## amorphous multicomponent oxide with In, Ga and Zn cations in a mole ratio of 1:4:1, Ga atom (bonded to 5 O; 3.85 Å from the defect) at an O vacancy holding one H (charge +1; as H on metal; the missing O was bonded to 2 Ga; nearest metals Ga at 1.8 Å, Ga at 2.4 Å, Zn at 2.7 Å, Ga at 2.9 Å and Zn at 3.0 Å)
r2SCAN results
remark: such values missed their lab check; a learned potential made the glass
nuclear quadrupole coupling constant C_Q of ⁷¹Ga: 15.1 MHz
EFG tensor asymmetry: 0.65

## wurtzite ZnO with Cd on 8.33% of the cation sites, (0001) film at -1% biaxial strain, one quasi-random Zn44Cd4O48 cell, uniform polarization reversal through the layered hexagonal structure
PBEsol results
remark: not checked against measurements
energy barrier to polarisation reversal, ΔE<sub>b</sub>: 287.3 meV per formula unit
energy difference between the reversed and initial states at fixed dopant positions: 0.0 meV per formula unit
P<sub>sp</sub> (half the switching charge along c): 87.9 μC/cm2

## Ni(CO)<sub>4</sub>* ⟶ Ni(CO)<sub>3</sub>* + CO* on Al/Ni-terminated NiAl(110) with a C<sub>2</sub>H<sub>5</sub> areal density of 4.3 per nm², supercell area of 0.94 nm²
RPBE//rev-vdW-DF2 results
remark: the layer rearranges into a higher form than its reference, and a lower one may exist; the reactant is unbound in this method, so this means little
E<sub>a</sub> from the adsorbed reactant: 0.17 eV

## Si<sub>2</sub>Cl<sub>6</sub>(ads) on C54-TiSi<sub>2</sub>(111) (Si-term., 13.2 F/nm² preadsorbed), supercell area of 1.36 nm²
r²SCAN+rVV10//rev-vdW-DF2 results
remark: the same calculation in rev-vdW-DF2 missed its lab check on clean surfaces; the surface itself rearranges; the layer rearranges into a lower form than its reference; the layer has a lower arrangement that the search missed; the search may have missed a lower arrangement of the layer; may include a further rebuilding of the surface; the layer is metastable
adsorption energy E<sub>ads</sub> (negative = bound): -0.47 eV
E<sub>ads</sub> − E<sub>ads</sub>(clean surface), positive if weaker: 0.03 eV

## amorphous In-Ga-Zn oxide (In:Ga:Zn = 2:1:2), O atom (bonded to 1 In, 1 Ga and 1 Zn; 2.91 Å from the defect) at interstitial H (charge -1; as H on metal; nearest metals Ga at 1.7 Å, In at 1.8 Å, Zn at 3.0 Å, In at 3.0 Å and Zn at 3.1 Å)
r2SCAN results
remark: not checked against measurements; a learned potential made the glass; usually not the lowest form at this charge; includes a lasting rearrangement of the glass; without the cell's charged background, about 0.2 eV higher per unit of positive charge; with the core hole its sign may differ
initial-state O 1s core-level shift (CLS) from the mean O binding energy in the defect-free film: -0.11 eV
O 1s BE shift (initial state only, same atom, defective minus pristine): 0.10 eV

## F adsorbed on clean Si(111)-2×2 (adatom and rest-atom structure), 15.6 atoms/nm², removal of one surface atom as SiF4(g), 1.53 nm² supercell
RPBE//r²SCAN+rVV10 results
remark: not checked against measurements; a rebuilt layer, which a real surface needn't reach; an upper bound
removal energy of the most easily removed site found, with surface species providing any ligands: 1.24 eV

## antipolar orthorhombic (Pbca) HfO2 with Sr on 6.25% of the cation sites and compensating vacancies on 3.12% of the O sites, with the dopants filling adjacent cation planes in turn, normal to the polar phase's c axis, stress-free, Hf30Sr2O62 cell
HSE06 on r²SCAN+rVV10 geometries results
remark: not checked against measurements
highest occupied electronic level measured from that of the polar Pca2_1 structure, with energies lined up at the anions: -0.05 eV
conduction band minimum relative to that of the polar Pca21 phase (aligned at the anions): 0.01 eV

## monoclinic ZrO<sub>2</sub>(-111) hydroxylated to 4.5 bridged OH groups/nm², C atom (in C10H10ClHf; bonded to H, 2 C and Hf; one of 10 alike) of reacted HfCp2Cl2 (split into C10H10ClHf (on O) and Cl (on Zr)), adsorbed at a surface density of 0.75 × 10¹⁴ per cm²
r²SCAN on r²SCAN+rVV10 geometries results
remark: other products may be lower
atoms-in-molecules (AIM) charge on C in the ground state: -0.22 e
C Bader charge (core-hole state, incl. hole charge): -1.28 e
change in adsorbate Bader electron population from the ground state to the core-hole state (overestimates electron transfer): 0.11
spread of the C 1s initial-state shifts across like atoms (highest minus lowest): 0.47 eV

## polar orthorhombic (Pca21) HfO2 with La on 6.25% of the cation sites and compensating vacancies on 1.56% of the O sites, (111) film at -3% biaxial strain, one quasi-random Hf30La2O63 cell, uniform polarization reversal with oxygen crossing the cation planes, through Pbcm
PBEsol results
remark: not checked against measurements
energy barrier to polarisation reversal, ΔE<sub>b</sub>: 129.7 meV per formula unit
energy difference between the reversed and initial states at fixed dopant positions: 16.4 meV per formula unit
P<sub>sp</sub> (half the switching charge along c): 63.9 μC/cm2

## zinc-blende CdTe (space group F-43m), H on Te's site
r²SCAN+rVV10 with HSE06 band edges results
remark: spin-orbit coupling matters here, and is left out; this method missed its lab check
charge-state transition level (+1/−1) referenced to the VBM: 1.21 eV
charge-state transition level (+1/−1) under the CBM: 0.36 eV

## hexagonal La2O3 (space group P-3m1), Al on La's site next to a vacancy of O, charge +2, at a 6-fold site of O, 4-fold site of O and a 4-fold site of O, C1 symmetry, local vibrational mode: the 3rd highest of 4, mainly a stretch of O-Al
r2SCAN results
fraction of the mode's kinetic energy on an O atom 1.81 Å from the defect's Al (larger fraction of 2 such atoms): 0.48
fractional contribution of the defect's aluminum atom to the kinetic energy of the mode: 0.37
normalized kinetic energy distribution (KED) weight in the mode for a neighboring O atom 1.82 Å away from the defect's Al: 0.03
fraction of the mode's kinetic energy on an O atom 1.81 Å from the defect's Al (smaller fraction of 2 such atoms): 0.02
angle between the c axis and the displacement of the defect Al atom: 85 degrees

## LaF<sub>3</sub> (0001) surface, ligand transfer F* + AlCl(CH3)2 → CH3* + AlFCl(CH3), which hands CH3 to a top La atom (originally bonded to 9 F; already with 2 CH3 in place of as many F), 1.33 nm² supercell
transition-state theory on rev-vdW-DF2//r²SCAN+rVV10 results
remark: r2SCAN+rVV10 missed its lab check on barriers; a higher saddle may lie on the way; the products lie above the transition state
log10(rate/s⁻¹) per free site, from the gas at 1 Torr and 350 °C: -5.2
log10 k<sub>ads</sub>→TS (s⁻¹) at 150 °C, adsorbed state as reactant: -11.8
log10 k<sub>ads</sub>→TS (s⁻¹) at 250 °C, adsorbed state as reactant: -7.2
log10 k<sub>ads</sub>→TS (s⁻¹) at 350 °C, adsorbed state as reactant: -4.0

## amorphous oxide of In and Zn in the atomic ratio 1:1, O atom (bonded to 3 In and 1 Zn at 2.04 to 2.28 Å), no defects, quench #7
HSE06 on r²SCAN geometries results
remark: such values missed their lab check; a learned potential made the glass
¹⁷O QCC (C_Q): 2.28 MHz

## amorphous multicomponent oxide with In, Ga and Zn cations in a mole ratio of 4:2:3, H atom (neighbours Ga at 1.57 Å (which has 3 O), Zn at 2.13 Å (3 O); nearest O at 2.52 and 2.53 Å) at an O vacancy with one H 2.7 Å away (charge -1; as H on metal; the missing O was bonded to 1 In, 1 Ga and 1 Zn; the metals nearest to the vacant site are Zn at 1.8 Å, In at 1.8 Å, In at 2.8 Å, In at 2.9 Å and Ga at 3.1 Å)
LAK on r²SCAN geometries results
remark: such values missed their lab check, which had only other elements; a learned potential made the glass; metals trap two of the electrons, and in HSE06 such forms are almost never as stable as charge +1
quadrupolar coupling C_Q(²H): 0.076 MHz
EFG tensor asymmetry: 0.11

## bare In0.5Ga0.5As(110), Cl atom (bonded to Hf, and to In of the surface) of intact adsorbed HfCl4, coverage 0.69 per nm²
HSE06 ΔSCF on r²SCAN+rVV10 geometries results
remark: not checked against measurements; the alloy is an ordered stand-in
Cl 2p3/2 BE shift (reference: Cl attached to Hf in HfCl<sub>4</sub> vapor): -1.89 eV

## a free-standing (101) film of 6 cation layers cut from tetragonal (P42/nmc) Hf0.5Zr0.5O2, indexed on a 3.6 × 3.6 × 5.2 Å cell, Hf and Zr in alternate planes, with 2 H2O taken up on each face, doped with 1 La for Hf and 1 interstitial H per 45 Å² cell, dopants in the second cation layer at the face with the higher vacuum level before doping
one-shot HSE06 on r²SCAN+rVV10 orbitals and geometries results
remark: not checked against measurements
energy of solution of hexagonal La<sub>2</sub>O<sub>3</sub> with uptake of H<sub>2</sub>O and formation of monoclinic HfO<sub>2</sub>: -0.539 eV per La

## the reaction RuF5* → RuF4* + F* on Ru/Si-terminated CsCl-type RuSi(110) precovered with 14.4 Si per nm², 0.97 nm² cell
harmonic transition-state theory on rev-vdW-DF2 results
remark: this method missed its lab check on clean surfaces' barriers; no saddle was found on the path; may be too fast, as any rise to the separated fragments isn't counted; further bonds break past the saddle
log10 of the reactive sticking coefficient at 300 °C: 0.0

## α-Ga<sub>2</sub>O<sub>3</sub> (R-3c) with Hf/(Hf+Ga) = 6.25% (2.6×10²¹ cm⁻³), non-SOC calculation, ordered array of neutral impurities, host at its undoped r2SCAN lattice constants
HSE06 on r²SCAN geometries results
remark: not checked against measurements
no. of mobile electrons per dopant atom: 1
calculated E<sub>C</sub> − E<sub>V</sub> of the undoped host: 4.616 eV

## hydroxylated (001) face of anatase-phase TiO<sub>2</sub> bearing 4.7 terminal OH groups per square nanometer, C atom (in C7H20NSi, which has no bond to the surface; bonded to 3 H and C; 4.3 Å above the adsorbate-free surface's top heavy atom) of reacted SiMe3(NEt2) (turned into C7H20NSi (with H from the slab, with no bond to the surface)), adsorbed at a surface density of 0.78 × 10¹⁴ per cm²
PBEsol ΔSCF on r²SCAN+rVV10 geometries results
remark: not checked against measurements; the real surface's full reconstruction is left out; other products may be lower
core-level C 1s binding-energy shift (relative to C bonded to 3 H and C in gaseous SiMe3(NEt2)): 1.38 eV

## amorphous oxide of In and Zn in the atomic ratio 1:2, In atom (with a share of the trapped electrons; neighbours O at 2.14, 2.22, 2.24 and 2.46 Å; nearest metal Zn at 2.69 Å; 2.37 Å from the defect) at an O vacancy (charge 0; the missing O was bonded to 1 In and 3 Zn; nearest metals Zn at 1.7 Å, In at 2.4 Å, Zn at 2.4 Å, Zn at 2.7 Å and Zn at 3.0 Å)
LAK on r²SCAN geometries results
remark: such values missed their lab check, which had only other elements; a learned potential made the glass
indium-115 quadrupolar coupling C_Q: -332 MHz
EFG tensor asymmetry: 0.29

## the reaction Rh(CH2CHCH2)(CO)2* → Rh(CO)2* + CH2CHCH2* on Si-terminated MnP-type RhSi(011) (axes b < a < c) precovered with 20.2 Rh per nm², 1.58 nm² cell
optB88-vdW//rev-vdW-DF2 results
remark: the same calculation in rev-vdW-DF2 missed its lab check on clean surfaces' barriers; an adsorbed state may be short-lived; it may split as it lands; the surface itself rearranges
E<sub>a</sub> from the adsorbed reactant: 0.16 eV

## gas-phase dissociative ionization e⁻ + SnEt2Cl → SnEt2 + Cl⁺ + 2 e⁻
CCSD(T)//ωB97X-D3(BJ) results
remark: not checked against measurements
thermochemical threshold at 0 K: 15.92 eV

## amorphous multicomponent oxide with In, Ga and Zn cations in a mole ratio of 4:1:1, In atom (bonded to 6 O at 2.07 to 2.32 Å), no defects, quench #7
r2SCAN results
remark: such values missed their lab check, which had only other elements; a learned potential made the glass
indium-115 quadrupolar coupling C_Q: 132 MHz
EFG tensor asymmetry: 0.26

## cobalt (space group No. 194), interstitial S atom (S<sub>i</sub>), ferromagnetic, p(S<sub>2</sub>) = 1 bar, assuming no compound formation
PBEsol on rescaled RPBE geometries results
remark: not checked against measurements
log₁₀ solubility of S (S/host atomic ratio) at 100 °C: -25.5
log₁₀ solubility of S (S/host atomic ratio) at 400 °C: -16.1
log₁₀ solubility of S (S/host atomic ratio) at 800 °C: -11.7